Task: estimate the r²SCAN result for Ba14Rh3Au6 in No. 8.
Answer: product of resistivity and electron mean free path along the least favourable axis 83.6 ×10⁻¹⁶ Ω m²

Task: estimate the r²SCAN result for Ir2MoGa in No. 123.
Answer: atomic volume 14 Å3/atom

Task: estimate the r²SCAN result for Zn2Al in P-3m1.
Answer: PDOS(EF) of zinc 3d orbitals per eV per atom of Zn 0.008 and PDOS(EF) of aluminum 3p orbitals per eV per atom of Al 0.21

Q: What does r²SCAN give for Ni2PdCu in No. 123?
A: The first-neighbor distance r(Ni–Ni) is 2.55 angstrom and the Pd–Cu nearest-neighbor distance is 2.55 angstrom.

Q: What does r²SCAN give for LaAuPb in No. 194?
A: The imaginary part of the dielectric constant due to interband transitions at 3 eV is 12 and the imaginary part of the dielectric constant due to interband transitions at 5 eV is 9.5.

Q: What does HSE give for K3Ho2ScO6 in No. 12 (remark: 4f levels left out)?
A: The calculated Eg is 5.5 eV.

Task: estimate the r²SCAN result for Cd3(SeO3)2Cl2 in No. 12.
Answer: O 2p PDOS per atom integrated over occupied states 5.0 and occupied O 2p band centre relative to the VBM -2.64 eV

Task: estimate the HSE result for Mn3ICl7 in No. 8.
Answer: largest unsigned sphere-projected magnetic moment among manganese sites 4.24 μ_B and largest unsigned sphere-projected magnetic moment among iodine sites 0.21 μ_B

Task: estimate the r²SCAN result for Pd3Bi4 in No. 12.
Answer: modulus of rigidity 21.9 GPa, Young's modulus E 60.5 GPa, ν 0.38, crystal density 11.6 g/cm³, modulus of hydrostatic compression 84.0 GPa and elastic anisotropy (universal index) 0.89

Task: estimate the r2SCAN+rVV10 result for C12H12N4O8P2Zn2 in P21/c.
Answer: calculated Eg 3.9 eV

Task: estimate the r²SCAN result for BaTiS3 in No. 9.
Answer: electron effective mass along a direction 9° from the reciprocal axis c* 0.52 m0, me* (9° from [100]) 1.0 m0 and b-axis electron effective mass 1.8 m0

Task: estimate the r²SCAN result for Mg2CuAg in Fm-3m.
Answer: electronic DOS at the Fermi energy 0.27 per eV per atom